Q: What does r²SCAN molecular dynamics give for one impact of a neutral 8 eV He atom on bare W(100) (incident along the normal, on a line that passes 1.86 Å from W at the top and 1.99 Å from W at the top, slab at 0 K, depths below the host's highest atom, negative above it) (remark: one trajectory, not a mean)?
A: The projectile depth at 22.8 fs is 0.55 Å, the projectile depth at 26.6 fs is 0.66 Å, the projectile depth at 40.8 fs is -0.10 Å, the projectile depth at 49.3 fs is -1.39 Å, the projectile depth at 53 fs is -2.04 Å and the projectile depth at 60.2 fs is -3.32 Å.

Q: What does r²SCAN with HSE06 band edges give for the point defect W_Al in α-Al2O3 [#167] (best-case growth conditions for incorporation, μ_W = 0 eV and μ_Al = -3.49 eV with the elemental standard states as zero) (remark: an unsure finite-size correction; not checked against measurements)?
A: The charge-state -4 formation energy (EF at the VB maximum) is 34.03 eV and the charge-state -5 formation energy (EF at the VB maximum) is 42.86 eV.

Task: estimate the ωB97M-V//r²SCAN+rVV10 result for the ligand transfer F* + SiCl4 → Cl* + SiFCl3, which hands Cl to a top Al atom (originally bonded to 5 F) on α-AlF3(01-12), 5c site (in-plane supercell area: 1.92 nm2) (remark: not checked against measurements).
Answer: adsorption energy of the reactant in the initial state, negative when bound -0.67 eV and ΔE_rxn (separated reactants → adsorbed products, before desorption) -0.64 eV

Task: estimate the PBE0-D3(BJ) result for the gas-phase reaction SiH2(SMe2) → SiH2 + Me2S (remark: not checked against measurements).
Answer: bond-breaking enthalpy at 298 K 132.2 kJ mol⁻¹ and ΔS_rxn at 298 K and 1 bar 142 J/(mol K)

Task: estimate the rev-vdW-DF2 result for the adsorption system SiHOC(CH3)(CHC(CH3)(O)) on nickel (111).
Answer: net adsorbate charge (Bader partitioning of the electron density) -0.18 e, ΔΦ (after minus before adsorption) at one adsorbate per 0.85 nm² -0.83 eV and highest harmonic wavenumber of the adsorbate 3089 1/cm

Q: What does ωB97M-V//ωB97X-D3(BJ) give for the gas-phase dissociative ionization e⁻ + (SiMe2OMe)2O → CH3OSi(CH3)OSi(CH3)2OCH3⁺ (rearranged) + CH3 + 2 e⁻ (parent molecule: 1,3-dimethoxytetramethyldisiloxane) (remark: not checked against measurements)?
A: The thermochemical threshold at 0 K is 8.77 eV.

Task: estimate the transition-state theory on rev-vdW-DF2 on r²SCAN+rVV10 geometries result for one Kr atom in fluorosilicate glass (SiOF) with 7% F (modelled as Si36F8O68) (remark: not checked against measurements; the glass is a bond-switching model; uncertain by an order of magnitude or more; a real film may be far more permeable).
Answer: log10 of the permeation coefficient in mol/(m·s·Pa) (low-pressure limit, 200 °C, median of 5 cells) -25.2, log10 of the permeation coefficient in mol/(m·s·Pa) (low-pressure limit, 400 °C, median of 5 cells) -21.9 and log10 of the permeation coefficient in mol/(m·s·Pa) (low-pressure limit, 900 °C, median of 5 cells) -18.6

Task: estimate the harmonic transition-state theory on RPBE//rev-vdW-DF2 result for HCHO(ads) → CH2(ads) + O(ads) on CoAl(110) with mixed Al/Co termination.
Answer: log10 of the rate constant of the forward reaction in s⁻¹ at 200 °C 6.8, log10 of the rate constant of the forward reaction in s⁻¹ at 300 °C 7.9, log10 of the rate constant of the forward reaction in s⁻¹ at 400 °C 8.7, log10 of the reverse rate constant in s⁻¹ at 300 °C, per site at unit coverages 1.9 and base-10 logarithm of the reactive sticking coefficient at 300 °C -2.1

Q: What does r²SCAN+rVV10 give for the reaction WCl5 → WCl4* + Cl* (dissociative adsorption) on uncovered Cu(111) surface (0.88 nm² simulation cell)?
A: The d(W–Cl) at the TS (bond cleaved) is 3.20 Å and the lower bound on the imaginary frequency of the transition state is 73 1/cm.

Q: What does r²SCAN give for Cl on O's site in amorphous In-Ga-Zn oxide (In:Ga:Zn = 10:1:1) (at an O site originally bonded to Zn at 1.97 Å, In at 2.13 Å, Ga at 2.15 Å, In at 2.21 Å, Fermi level at the conduction band minimum, against ½Cl2 and ½O2) (remark: a learned potential made the glass; not checked against measurements; one site in one model)?
A: The E^f (q = +1) is 0.82 eV.

Q: What does PBEsol give for YRu3B2 (yttrium ruthenium boride) [#191] (r²SCAN geometry)?
A: The specific Sharvin conductance, (0001) plane is 0.749 ×10¹⁵ S/m², the specific Sharvin conductance, (10-10) plane is 0.578 ×10¹⁵ S/m², the specific Sharvin conductance, (11-20) plane is 0.576 ×10¹⁵ S/m² and the specific Sharvin conductance, (10-11) plane is 0.727 ×10¹⁵ S/m².

Task: estimate the PBEsol + Boltzmann transport with a constant mean free path result for LuCuSb2 (lutetium copper antimonide) [#129] (r²SCAN geometry) (remark: not checked against measurements).
Answer: Δρ⊥/ρ0 (orbital, averaged over three axes, Bλ = 100 T·nm) 3.2 %, Δρ⊥/ρ0 (orbital, averaged over three axes, Bλ = 1000 T·nm) 65 %, longitudinal orbital magnetoresistance Δρ/ρ at Bℓ = 100 T nm, averaged over three axes 2.0 % and longitudinal orbital magnetoresistance Δρ/ρ at Bℓ = 1000 T nm, averaged over three axes 31 %

Task: estimate the r²SCAN+rVV10 result for the reaction O-H* + MoO2Cl2 → O-MoO2Cl* + HCl (first ligand exchange) on hydroxylated monoclinic HfO2(-111) with 2.3 terminal and 2.3 bridging OH/nm² (1.31 nm² simulation cell) (remark: this method missed its lab check on barriers; the saddle covers only part of the step).
Answer: energy barrier measured from the adsorbed state 0.61 eV, ETS − E(separated reactants) -1.73 eV, backward barrier from an intermediate 0.66 eV and maximum uphill energy along the full pathway through desorption, from any state to any later one 0.90 eV

Q: What does PBE0-D3(BJ)//ωB97X-D3(BJ) give for the gas-phase dissociative ionization e⁻ + InMeF(dmp) → InF(dmp) + CH3⁺ + 2 e⁻ (dmp: 3-dimethylaminopropyl) (remark: not checked against measurements)?
A: The thermochemical threshold at 0 K is 12.65 eV.

Q: What does PBEsol + Boltzmann transport with a constant mean free path give for Zr5Sb3P [P63/mcm] (r2SCAN structure) (remark: the same calculation in r2SCAN missed its lab check)?
A: The normal Hall coefficient at 295 K (low field along a, negative for n-type conduction) is -4.66 ×10⁻¹⁰ m³/C, the ordinary part of the weak-field Hall coefficient at 295 K for H//c (RH < 0 if electron-like) is -10.4 ×10⁻¹⁰ m³/C and the 295 K ordinary Hall coeff. (low field, avg. over directions, − for electrons, + for holes) is -6.57 ×10⁻¹⁰ m³/C.

Task: estimate the r²SCAN+rVV10 result for a surface O atom (bonded to H and Ga, and to Sn of the adsorbate; 0.8 Å below the adsorbate-free surface's top heavy atom) beside reacted Sn(NMe2)4 (turned into C8H25N4Sn (with H from the slab, on Ga and O)) on non-crystalline InGaZnO4 carrying 6.9 OH per nm² of surface (coverage 0.86 × 10¹⁴ cm⁻²) (remark: one small patch, and a learned potential made the glass; the surface is metastable, as it has a lower form; other products may be lower).
Answer: internuclear distance of the oxygen-hydrogen bond 0.97 Å, internuclear distance of the oxygen-gallium bond 2.02 Å and oxygen–tin bond distance to the adsorbate 2.10 Å